{"formula": "Ir", "sg": "Fm-3m", "case": "cleavage through a sheet of Ta on Ir sites in the (111) plane, 3.91 Ta per nm² or 1 per 4 primitive cells of the plane, neutral cell, cut between atomic planes 2.22 Å apart", "xc": "r2SCAN", "remark": "not checked against measurements", "relaxed work of separation (both faces together) [J/m²]": 5.26}
{"formula": "tetragonal O2Ru", "sg": "P4_2/mnm", "case": "cleavage along the (110) plane, rutile-type structure, cut between atomic planes 0.70 Å apart, with O outermost on both sides", "xc": "RPBE on rescaled r2SCAN geometries", "remark": "not checked against measurements", "relaxed work of separation (both faces together, in the 1×1 cell) [J/m²]": 1.722}
{"formula": "cubic Rh", "sg": "Fm-3m", "case": "(111) cleavage through a layer of substitutional Os on Rh sites, 4.0 Os per nm² or 1 per 4 primitive cells of the plane, neutral cell, cut between atomic planes 2.19 Å apart", "xc": "r2SCAN+rVV10 on r2SCAN geometries", "remark": "not checked against measurements; r2SCAN probably overstates the clean faces' magnetism", "relaxed work of separation (both faces together) [J/m²]": 5.57}
{"formula": "tetragonal Al2Cu", "sg": "I4/mcm", "case": "cleavage along the (100) plane, C16 structure, a cut that shares one atomic plane's atoms between the two sides, with Al outermost on both sides", "xc": "RPBE on rescaled r2SCAN geometries", "remark": "not checked against measurements", "relaxed work of separation (both faces together, in the 1×1 cell) [J/m²]": 2.36}
{"formula": "cubic GaNi", "sg": "Pm-3m", "case": "cleavage along the (100) plane, cut between atomic planes 1.44 Å apart, with Ga outermost on one side and Ni on the other", "xc": "RPBE on rescaled r2SCAN geometries", "remark": "not checked against measurements; may be of another magnetic state", "relaxed work of separation (both faces together, in the 1×1 cell) [J/m²]": 3.09, "rigid work of separation (both faces together, unrelaxed) [J/m²]": 3.30, "peak traction (in rigid separation, estimated at r2SCAN's peak opening) [GPa]": 18.9}
{"formula": "cubic V", "sg": "Im-3m", "case": "cleavage along the (100) plane, cut between atomic planes 1.49 Å apart", "xc": "r2SCAN", "remark": "not checked against measurements; r2SCAN probably overstates the clean faces' magnetism", "relaxed work of separation (both faces together, in the 1×1 cell) [J/m²]": 5.09, "rigid work of separation (both faces together, unrelaxed) [J/m²]": 5.24, "peak traction (in rigid separation) [GPa]": 26.4, "opening at the peak traction [Å]": 0.8, "rigid work of separation per broken bond [eV]": 0.49}
{"formula": "rhombohedral LiO3Ta", "sg": "R3c", "case": "cleavage along the (01-12) plane, LiNbO3-type structure, cut between atomic planes 1.03 Å apart, with Li outermost on one side and O on the other", "xc": "r2SCAN", "remark": "not checked against measurements; may depend on the slab's thickness", "relaxed work of separation (both faces together, in the 1×1 cell) [J/m²]": 2.27, "rigid work of separation (both faces together, unrelaxed) [J/m²]": 3.66, "rigid work of separation per broken bond [eV]": 0.80}
{"formula": "cubic Mo", "sg": "Im-3m", "case": "(100) cleavage through a layer of substitutional Ta on Mo sites, 2.52 Ta per nm² or 1 per 4 primitive cells of the plane, neutral cell, cut between atomic planes 1.58 Å apart", "xc": "r2SCAN+rVV10 on r2SCAN geometries", "remark": "not checked against measurements; may be of another magnetic state; r2SCAN probably overstates the clean faces' magnetism", "relaxed work of separation (both faces together) [J/m²]": 7.60}